Compound & Symmetry & System & Theory & ΔH_sol(Ni) [eV] & Solution energy of Ni referenced to its chemical potential at saturation [eV] & V(cell with one Ni solute) − V(pristine cell) [Å³] \\
\hline
monoclinic ScHf₆N & C2/c & dilute limit of Ni doping & r2SCAN & 0.86 & 1.91 & -10.2 \\
α-WB & - & dilute limit of Ni doping & r2SCAN & 0.27 & 1.08 & 6.1 \\
tetragonal Cr₃Si₄ & I4/mmm & dilute limit of Ni doping & r2SCAN & 0.24 & 1.04 & 0.9 \\
orthorhombic Hf₃SiC & Cmcm & dilute limit of Ni doping & r2SCAN & 0.11 & 1.00 & -0.7 \\
orthorhombic Hf₄SiC₂ & Cmcm & dilute limit of Ni doping & r2SCAN & -0.35 & 0.53 & -1.7 \\
hexagonal Ti₂InN & P6₃/mmc & dilute limit of Ni doping & r2SCAN & -0.17 & 0.36 & -6.2 \\
A15 Nb₃Si & Pm3̄n & dilute limit of Ni doping & r2SCAN & -0.46 & 0.25 & -0.5 \\
Co7Pt & Fm-3m & dilute Ni solute & r2SCAN & -0.26 & -0.17 & -6.6 \\
rhombohedral Al₂Ti₅N₃ & R3̄m & dilute limit of Ni doping & r2SCAN & 0.45 & 1.40 & -2.3 \\
Ti9C2N4 & P-3c1 & dilute Ni solute & r2SCAN & 0.80 & 1.39 & 9.3 \\